According to DFT-HSE06, La8Sc7IrO24 (P-1) has an E_form of -3.49 eV atom⁻¹.